* L12-ordered Au3Ag: EAM (force field) mean atomic volume 16.8 A^3/atom